{"formula": "unsupported 8-cation-layer (011) slab cleaved from ferroelectric o-HfO₂ (Pca21)", "case": "top and bottom surfaces each with 1 adsorbed HCl per 37 Å² cell, polar direction c", "xc": "r2SCAN+rVV10", "remark": "not checked against measurements; includes the effect of the field from its faces' net charge; it may have no barrier to the lower form; rough, as the bare film leaves this phase; only metastable", "reaction energy per HCl taken up by the bare film (negative if exothermic) [eV]": -1.713}
{"formula": "a free-standing (112) film of 8 cation layers cut from tetragonal (P42/nmc) Hf0.5Zr0.5O2", "case": "indexed on a 3.6 × 3.6 × 5.2 Å cell, Hf and Zr in alternate planes, with 4 H2O taken up on each face per 37 Å² cell", "xc": "LDA on r2SCAN+rVV10 geometries", "remark": "the same calculation in r2SCAN+rVV10 missed its lab check; it may have no barrier to the lower form; rough, as the bare film leaves this phase; only metastable", "reaction energy per H₂O taken up by the bare film (negative if exothermic) [eV]": -1.570}
{"formula": "a free-standing (001) film of 6 cation layers cut from polar orthorhombic (Pca21) ZrO2", "case": "polar axis c, with 1 × (O replaced by N on the positive face and H⁺ added on the negative face) per 27 Å² cell", "xc": "LDA on r2SCAN+rVV10 geometries", "remark": "not checked against measurements; rough, as the bare film leaves this phase", "formation energy per surface charge pair from the bare film and NH₃, with H₂O as byproduct (negative values are favorable) [eV]": 1.385}